First-principles data

| Compound | Symmetry | Theory | Result |
|---|---|---|---|
| MgCdZn₂Te₄ | I-42m | r2SCAN+rVV10 | pressure coefficient of the highest-frequency mode 10.3 cm-1/GPa; mode Grüneisen parameter γ of the highest optical phonon 1.71; minimum Grüneisen coefficient of vibrational modes with wavenumbers of at least 50 cm-1 -0.8; bulk modulus B 46 GPa |
| Yb₂IrIn₈ | P4/mmm | DFT (r2SCAN) | pressure coefficient of the highest-frequency mode 4.9 cm-1/GPa; mode Grüneisen parameter γ of the highest optical phonon 1.80; minimum Grüneisen coefficient of vibrational modes with wavenumbers of at least 50 cm-1 1.0; bulk modulus B 65 GPa |
| CsWCl₆ | C2/c | r2SCAN+U+rVV10 | pressure coefficient of the highest-frequency mode 5.7 cm-1/GPa; mode Grüneisen parameter γ of the highest optical phonon 0.23; minimum Grüneisen coefficient of vibrational modes with wavenumbers of at least 50 cm-1 0.21; bulk modulus B 15 GPa |
| CaMo2O7 | P21 | DFT (r2SCAN) | pressure coefficient of the highest-frequency mode 1.3 cm-1/GPa; mode Grüneisen parameter γ of the highest optical phonon 0.03; bulk modulus B 22 GPa |